First-principles data

Calculations on BiAlPd$_2$ [P4/mmm, #123] with DFT (r2SCAN) yield a real permittivity ε′ at 633 nm of -4.4 and an imaginary part of the dielectric constant at a wavelength of 633 nm of 25.

Calculations on Ag$_2$RhMg$_8$ [Immm, #71] with DFT (r2SCAN) yield a real permittivity ε′ at 633 nm of -4.8 and an imaginary part of the dielectric constant at a wavelength of 633 nm of 17.

With DFT (r2SCAN), we obtain for PtIrLa$_3$ [C2/m, #12] a real permittivity ε′ at 633 nm of -0.22 and an imaginary part of the dielectric constant at a wavelength of 633 nm of 11.

With DFT (r2SCAN), we obtain for UBe$_{13}$ (uranium beryllide) [Fm-3c, #226] a real permittivity ε′ at 633 nm of 2.7 and an imaginary part of the dielectric constant at a wavelength of 633 nm of 17.

Calculations on Ni6GeAs [P4/mmm] with DFT (r2SCAN) yield a real permittivity ε′ at 633 nm of -16 and an imaginary part of the dielectric constant at a wavelength of 633 nm of 27.

Calculations on Al$_2$ZnPt$_2$ [P4/mbm, #127] with DFT (r2SCAN) yield a real permittivity ε′ at 633 nm of -6.3 and an imaginary part of the dielectric constant at a wavelength of 633 nm of 21.

With DFT (r2SCAN), we obtain for RhNiCo$_6$ [P-6m2, #187] a real permittivity ε′ at 633 nm of -10 and an imaginary part of the dielectric constant at a wavelength of 633 nm of 38.

With DFT (r2SCAN), we obtain for ordered Mg$_{1.5}$Zn$_{3.5}$Pd [R-3m, #166] a real permittivity ε′ at 633 nm of -18 and an imaginary part of the dielectric constant at a wavelength of 633 nm of 18.

With DFT (r2SCAN), we obtain for Sc2InAl5 [Amm2] a real permittivity ε′ at 633 nm of -2.3 and an imaginary part of the dielectric constant at a wavelength of 633 nm of 29.

Calculations on Pt$_2$MgSc$_2$ [Immm, #71] with DFT (r2SCAN) yield a real permittivity ε′ at 633 nm of -1.8 and an imaginary part of the dielectric constant at a wavelength of 633 nm of 14.

Calculations on BaPdPtGe2 [I-4m2] with DFT (r2SCAN) yield a real permittivity ε′ at 633 nm of -8.4 and an imaginary part of the dielectric constant at a wavelength of 633 nm of 18.

Calculations on InZnCuPd [F-43m, #216] with DFT (r2SCAN) yield a real permittivity ε′ at 633 nm of -7.4 and an imaginary part of the dielectric constant at a wavelength of 633 nm of 1.5.

Calculations on Sc4Pt2AgAu [R-3m] with DFT (r2SCAN) yield a real permittivity ε′ at 633 nm of -4.4 and an imaginary part of the dielectric constant at a wavelength of 633 nm of 5.9.

Calculations on Zn$_4$IrY$_5$ [P4/mmm, #123] with DFT (r2SCAN) yield a real permittivity ε′ at 633 nm of -1.1 and an imaginary part of the dielectric constant at a wavelength of 633 nm of 15.

With DFT (r2SCAN), we obtain for Zn$_8$AgLa$_3$ [R3m, #160] a real permittivity ε′ at 633 nm of -12 and an imaginary part of the dielectric constant at a wavelength of 633 nm of 23.

With DFT (r2SCAN), we obtain for AgCu$_3$Sc$_2$ [P4mm, #99] a real permittivity ε′ at 633 nm of 5.8 and an imaginary part of the dielectric constant at a wavelength of 633 nm of 16.